DFT results

When orthorhombic Mo$_3$Pt$_4$Co (space group Cmm2, no. 35) is calculated with DFT-PBEsol, the average volume per atom is 14.5 Å^3/atom.

When monoclinic Ga$_2$AlPS$_3$ (space group Cm, no. 8) is calculated with TM, the average volume per atom is 21.0 Å^3/atom.

We ran r2SCAN+rVV10 on monoclinic TiMo$_3$SSe$_7$ (space group Cm, no. 8) (at 2 GPa) and found that its theoretical band gap is 0.00 eV.

We ran DFT-HSE06 on triclinic SrCu$_2$SbF$_8$ (space group P$\bar{1}$, no. 2) and found that its total magnetic moment per atom is 0.08 Bohr magnetons per atom.